Simulation summary

Q: What does PBE0-D3(BJ)//ωB97X-D3(BJ) give for the formation of Si(CH3)3 and GeH3Cl from SiCl(CH3)3 and GeH3 via gas-phase abstraction (remark: the same calculation in ωB97M-V missed its lab check on activation energies)?
A: The activation enthalpy at 298 K (from separated reactants, doublet path) is 97.7 kJ/mol.

Q: What does DD-r2SCAN give for Ge at the Si position paired with O at the N position in beta-Si3N4 (ground-state configuration in each charge state) (remark: not checked against measurements)?
A: The lowest principal value of the elastic dipole (positive if it expands the crystal) (charge +1, Fermi level at the valence band top) is 3.6 eV, the middle principal value of the elastic dipole (positive if it expands the crystal) (charge +1, Fermi level at the valence band top) is 5.0 eV and the highest principal value of the elastic dipole (positive if it expands the crystal) (charge +1, Fermi level at the valence band top) is 5.0 eV.

Task: estimate the HSE06 on r2SCAN geometries result for an O atom (bonded to 2 Ga and 1 Zn; 3.25 Å from the defect) at an O vacancy holding one H (charge +1; as H on metal; the missing O was bonded to 1 Ga and 3 Zn; nearest metals Zn at 1.9 Å, Zn at 1.9 Å, Ga at 2.0 Å, Zn at 2.4 Å and Zn at 3.7 Å) in amorphous Ga-Zn-O with Ga:Zn = 1:1 (remark: such values missed their lab check; a learned potential made the glass; the sign means little, as η is near 1).
Answer: quadrupole coupling C_Q of ¹⁷O 4.54 MHz

Q: What does DD-PBE0 on HSE06 geometries give for Fe at the Hf position in zircon-type HfSiO4 (charge -2, spin 2, about D2d symmetry, nucleus: O with 1 Si at 1.60 Å, 1 Hf at 2.15 Å and 1 Fe at 2.16 Å, 2.16 Å from the atom with the most spin, mean of 4 alike)?
A: The isotropic ¹⁷O hyperfine coupling a is -10.8 MHz, the axial ¹⁷O hyperfine coupling b (A∥ = a + 2b) is -1.48 MHz and the net spin on the atom (in its Voronoi cell) is 0.024 electrons.

Task: estimate the G0W0@ωB97X-D3(BJ)//ωB97X-D3(BJ) result for gaseous Ta(NtBu)H2 (name: (tert-butylimido)dihydridotantalum) (remark: not checked against measurements).
Answer: binding energy of occupied level 13 (counted from the highest, with levels of like energy grouped) 22.3 eV, binding energy of occupied level 14 (counted from the highest, with levels of like energy grouped) 22.8 eV and binding energy of occupied level 15 (counted from the highest, with levels of like energy grouped) 26.6 eV

Task: estimate the rev-vdW-DF2//r2SCAN+rVV10 result for Si0.5Ge0.5(100)(2×1) with one H on each dimer atom and 2.4 HCl per nm² adsorbed onto it (1.23 nm² surface cell) (remark: a rebuilt layer, which a real surface needn't reach; one random arrangement of the alloy; r2SCAN+rVV10 missed its lab check on level shifts).
Answer: shift of the vacuum level from the unmodified surface (against the potential deep in the slab) 0.32 eV

Q: What does r2SCAN+rVV10//rev-vdW-DF2 give for c-[CH(O)CHCHCHCHCH]* → CHCHCHCHCHCHO* on Rh(100) (remark: the same calculation in rev-vdW-DF2 missed its lab check)?
A: The activation barrier from the adsorbed reactant is 0.91 eV.

Task: estimate the DFT-r2SCAN result for a Ga atom (neighbours O at 1.87, 1.88 and 1.90 Å; nearest metal Ga at 2.86 Å; 1.7 Å from the defect) with the most spin in its sphere at an O vacancy with one H 2.9 Å away (charge 0; as H on metal; the missing O was bonded to 3 Ga; the metals nearest to the vacant site are Ga at 1.7 Å, Ga at 1.8 Å, Ga at 2.2 Å, Ga at 3.4 Å and Ga at 3.4 Å) in amorphous Ga-Zn-O with Ga:Zn = 5:1 (remark: a learned potential made the glass; this form is never the stable one in HSE06).
Answer: net s spin on the atom (in its PAW sphere) 0.121 electrons, net p spin on the atom (in its PAW sphere) 0.108 electrons and net d spin on the atom (in its PAW sphere) 0.011 electrons

Task: estimate the DFT-PBEsol result for rock salt Al0.75Sc0.25N with P on 2.08% of the anion sites (fully relaxed, single Al36Sc12PN47 SQS) (remark: not checked against measurements).
Answer: lattice constant a 4.196 Å

Task: estimate the LAK on r2SCAN geometries result for an O atom (neighbours Ga at 1.88 Å (which has 4 O), In at 2.10 Å (6 O), In at 2.13 Å (4 O); 3.15 Å from the defect) at an O vacancy holding one H (charge -1; as H on metal; the missing O was bonded to 2 In and 2 Ga; nearest metals Ga at 2.3 Å, In at 2.3 Å, Ga at 2.5 Å, In at 2.7 Å and Ga at 2.8 Å) in amorphous In-Ga-O with In:Ga = 1:1 (remark: such values missed their lab check; a learned potential made the glass; it may ionize in a larger cell; metals trap two of the electrons, and in HSE06 such forms are almost never as stable as charge +1).
Answer: quadrupole coupling C_Q of ¹⁷O 3.97 MHz and field-gradient asymmetry η 0.60

Q: What does r2SCAN+rVV10 on r2SCAN geometries give for an interstitial Sr in phosphosilicate glass, one P to every eight Si (charge state 0, ground-state site in each structural model, averaged over models) (remark: not checked against measurements; the glass is a bond-switching model)?
A: The solution energy (against bulk Sr) is -2.63 eV and the solution energy (against a free Sr atom) is -4.60 eV.

Q: What does HISS give for the O interstitial at the SiO2/Si0.5Ge0.5(001) interface (Si0.5Ge0.5 strained to Si) (Si0.5Ge0.5 side of interface 2, 0.8 Å in, coordinated by 2 Si when charged 0 and by 2 Si when charged -2) (remark: one site in one model; a metastable level in HSE06; the defect moves or rebonds away from this site; its depth differs with its charge; the same calculation in HSE06 missed its lab check)?
A: The transition level above valence band of Si0.5Ge0.5 (-1/-2) is 0.96 eV.